orthorhombic PtIrRhTi (Pmmm) by r²SCAN -> ρλ product along the least favorable axis 11.9 ×10⁻¹⁶ Ω m²
Ce4O3N (Pm-3m) by HSE06 -> calculated band gap Eg 0.0 eV
orthorhombic Co3Rb2Se4 (Fmmm) by r²SCAN+rVV10 -> hole mass along the b-axis 4.1 m_0, mh* (∥ a) 5.6 m_0
Zr4AsTe5 (C2/m) by r²SCAN+rVV10 -> wavelength of the reflectance dip 450 nm, reflectance at the local minimum of the reflection spectrum 30 %
orthorhombic Rh4Sr3As4 (Pmmm) by r²SCAN -> Re εr at 633 nm wavelength -0.73, imaginary part of the dielectric constant at a wavelength of 633 nm 15
monoclinic Ti2TeS6 (C2/m) by r²SCAN+rVV10 -> calculated band gap Eg 0.2 eV
tetragonal GaMn2MoN (P4/mmm) by r²SCAN -> CIELAB lightness L* 78, a* (CIELAB colour) 0.00, CIELAB b* (+ yellow, − blue) 3, chroma C* 3
tetragonal AlPt2Zr2Sb (I-42d) by r²SCAN -> K0 144 GPa
tetragonal Ni9Mn2Ge (P4/mmm) by r²SCAN -> R(450 nm) 58 %, R(550 nm) 63 %, R(633 nm) 62 %, R(650 nm) 62 %
triclinic AuTlI6 (P-1) by r²SCAN+rVV10 -> nearest-neighbour Au–I distance 2.65 angstrom, nearest-neighbour I–I distance 2.83 angstrom, nearest-neighbour Tl–I distance 3.47 angstrom
monoclinic Au2PtF6 (P2_1/c) by r²SCAN+rVV10 shifted to the HSE06 gap -> calculated optical absorption onset relative to Eg 0.52 eV, direct-transition absorption onset at α = 10 × 10⁴ cm⁻¹ 2.21 eV, direct-transition absorption coefficient α(589 nm) 0.48 per μm, η_max of an ideal 0.5 μm thick solar cell (direct transitions only) 15.9 %
monoclinic Y4PSe2S (P2/m) by r²SCAN -> C44 70.8 GPa, C55 70.0 GPa, C66 54.9 GPa, C15 -25.0 GPa, C25 24.9 GPa, C35 0.1 GPa